Calculated properties

[HSE06] Zn2(NO3)Cl3 (C2): theoretical least direct gap = 5.65 eV